First-principles data

r2SCAN run on a-InGaZnO4 model prepared by cooling at 270 K/ps, O atom (bonded to 2 In and 1 Ga; to 2 In, 1 Ga and 1 Zn without the defect; 3.37 Å from the defect) at an O vacancy (charge +2; the missing O was bonded to 2 In and 1 Ga; nearest metals Ga at 2.1 Å, In at 2.4 Å, In at 2.8 Å, Ga at 3.5 Å and In at 3.8 Å) (remark: not checked against measurements; a learned potential made the glass; includes a lasting rearrangement of the glass; without the cell's charged background, about 0.2 eV higher per unit of positive charge; with the core hole its sign may differ) finished: initial-state contribution to the O 1s binding energy shift from the average over O atoms in the defect-free film = 0.35 eV, O 1s BE shift (initial state only, same atom, defective minus pristine) = 0.49 eV